Computed values

r²SCAN predicts that GaNi6Te2 (I4mm) has a shear modulus of 49 GPa and a Young's modulus of 131 GPa.
r²SCAN predicts that the (0001) surface of BaCa2MgSi2O8 (P-3) has an ionization potential of 5.8 eV.
r²SCAN gives the (210) surface of ZrRhGe (Pnma) an adsorption energy of whole H2O in r2SCAN of -0.96 eV.
r²SCAN+rVV10 predicts that the (10-14) surface of Lu2AsTe (R-3m) has a work function of 3.1 eV.
the study of doping limits (r²SCAN+rVV10, against HSE06's band edges) gives Se2Tb2Te (Immm) a n-type doping limit below the conduction-band bottom of -0.61 eV and a p-type doping limit above the valence-band top of 0.61 eV.
r²SCAN+rVV10 gives Mo3SrTe3 (P6_3/m) a theoretical band gap of 0.0 eV.
r²SCAN predicts that La4O12Ti3 (R-3) has a depth of the self-trapped electron's level of 1.27 eV and an electron self-trapping energy of 0.50 eV.
HSE06 gives IO4PPb2 (P2_1/c) a theoretical band gap of 3.8 eV.
r²SCAN gives InNa5S4 (P2_1/m) a binding energy of a hydrogen-like donor of 71.9 meV, an orbital radius of a hydrogen-like donor of 11.6 Å and a static permittivity that screens a point charge of 9.0.
r²SCAN, from the Fermi surface gives Y4Ni3Ge (Pmm2) a mean plasma frequency of 2.91 eV.
r²SCAN+rVV10 gives NbPt3 (Pmmn) a density of 18.18 g/cm³, an energy above competing phases of -79 meV/atom, a cohesive energy of 7.01 eV/atom and a states at Fermi level of 0.57 per eV per atom.
HSEsol gives Ba16Se32SnTi7 (Cm) (spin-restricted) a density of 5.02 g/cm³.
r²SCAN gives Co2PbZr2 (Cmmm) a bulk modulus of 109 GPa.
r²SCAN+rVV10 gives CaO3Ti (R-3) a formation energy of -3.5 eV per atom. In experiments on CaO3Ti (α), the formation enthalpy is -1658.5 kJ/mol (298 K).
the study of a defect (r²SCAN+rVV10, against HSE06's band edges) predicts that an interstitial Be atom (Be_i) in FSbSe2Sr (P4/nmm) has a defect's formation energy in mid-gap, under the growth that favours it of 0.93 eV and an interstitial's formation energy in mid-gap, from its element of -1.45 eV.
r²SCAN predicts that Mg3O8Ta2 (C2/c) has a formation energy of -3.1 eV per atom.